DFT-r2SCAN predicts that MgMn2Se3 (space group Immm) has a mean Bader charge (Mg) of 1.68 e, a mean Bader charge (Mn) of 1.20 e and a mean Bader charge (Se) of -1.36 e.